Within r²SCAN, the (110) MoW<sub>4</sub>Ta<sub>3</sub> surface (No. 123) (9.0-Å-thick slab) is found to have a work function φ of 4.76 eV. Within r2SCAN+SOC, the (010) IrMg<sub>2</sub>Ca surface (No. 63) (10.2-Å-thick slab) is found to have a work function φ of 2.55 eV. Within GGA-PBEsol, the (101) ordered FeGa<sub>0.2</sub>Al<sub>0.8</sub> surface (No. 123) (8.4-Å-thick slab) is found to have a work function φ of 4.09 eV. Within r2SCAN+rVV10, the (110) surface of Ni3Cu (P4/mmm) (5.2 Å film) is found to have a work function φ of 4.95 eV. Within HISS, the (001) Ti<sub>3</sub>SiC surface (No. 62) (17.6-Å-thick slab) is found to have a work function φ of 4.11 eV. the (110) Zn<sub>2</sub>AuTi surface (No. 216) (11.0-Å-thick slab) was studied in HSE06, where its work function φ equals 4.43 eV. the (110) Ru<sub>3</sub>B surface (No. 63) (13.3-Å-thick slab) was studied in HSE06, where its work function φ equals 4.30 eV. the (110) ordered Ta<sub>0.5</sub>Nb<sub>0.5</sub>W surface (No. 123) (4.5-Å-thick slab) was studied in HSE06, where its work function φ equals 4.68 eV. Within r²SCAN, the (10-10) surface of WTi2O6 (P-31m) (8.6 Å film) is found to have a work function φ of 3.21 eV. the (100) Zn<sub>2</sub>IrMg surface (No. 119) (3.8-Å-thick slab) was studied in GGA-PBEsol, where its work function φ equals 3.63 eV. Within HSE06, the (001) surface of Mo2IrNiGe2 (P-4m2) (12.6 Å film) is found to have a work function φ of 4.15 eV. The (10-11) surface of La2Y3 (R-3m) (9.3 Å film) was studied in GGA-PBEsol, where its work function φ equals 3.11 eV. Within HSE06, a (110) film of Ag3CuAl2 (about 9 Å thick (on the ordered crystal's own axes)) is found to have a work function φ of 4.43 eV. Within MS-PBEl, the (001) Pt<sub>2</sub>YGe surface (No. 62) (8.3-Å-thick slab) is found to have a work function φ of 3.62 eV. Within BEEF-vdW, the (001) TaSi surface (No. 198) (7.5-Å-thick slab) (remark: doubtful) is found to have a work function φ of 4.29 eV. Within r²SCAN, the (111) Sn<sub>2</sub>Sc<sub>6</sub>O surface (No. 225) (15.3-Å-thick slab) is found to have a work function φ of 3.84 eV. Within HSEsol, the (001) MnP-type FeAs surface (No. 62) (5.9-Å-thick slab) (remark: not the ground state; doubtful) is found to have a work function φ of 5.05 eV. The (100) surface of NbNi8 (I4/mmm) (15.0 Å film) was studied in r²SCAN (remark: doubtful), where its work function φ equals 4.64 eV. Within GGA-PBEsol, SrZn2GeSi(100) surface (I4mm) (6.5 Å thick layer) is found to have a work function φ of 3.86 eV. Within GGA-PBEsol, the (11-20) Mo<sub>2</sub>ZrSiC<sub>4</sub> surface (No. 156) (8.5-Å-thick slab) is found to have a work function φ of 4.08 eV. A slab model of the (10-10) surface of Au<sub>6</sub>Ca<sub>2</sub>Sb (thickness: approx. 11 Å, indexing: ordered cell, substitution: Pt for outermost Au) was studied in r²SCAN, where its work function φ equals 4.05 eV. Within HSE06, the (110) Pt<sub>4</sub>Co surface (No. 87) (4.3-Å-thick slab) (remark: doubtful) is found to have a work function φ of 5.14 eV. the (100) HgCu<sub>2</sub>SiS<sub>4</sub> surface (No. 121) (10.8-Å-thick slab) was studied in GGA-PBEsol, where its work function φ equals 6.04 eV. the (10-10) InPtSr surface (No. 189) (6.6-Å-thick slab) was studied in r²SCAN, where its work function φ equals 2.59 eV.